Computed values

Crystal & Functional & Remark & Result \\
\hline
Fm-3m Al(110) on Pmn21 AgCd2GaS4(100) & r2SCAN+rVV10 & - & shortest film–substrate distance 2.25 Å; interface dipole -0.510 eV \\
molybdenum phosphide (10-11) on magnesium oxide (100) & r2SCAN+rVV10 & this method failed a lab check: work of separation & work of interfacial separation 0.827 J/m2 \\
hexagonal gallium nitride (11-20) on zinc germanium nitride (010), lattice match 2 & r2SCAN+rVV10 & - & work of interfacial separation 4.18 J/m2; shortest film–substrate distance 1.89 Å; interface dipole -0.193 eV \\
Sr₂PdO₃(001)/rhombohedral alumina(0001) stack & r2SCAN+rVV10 with HSE06 band edges & - & valence band offset E_v(Sr₂PdO₃) − E_v(Al₂O₃) 1.04 eV; conduction band offset E_c(Sr₂PdO₃) − E_c(Al₂O₃) -5.12 eV \\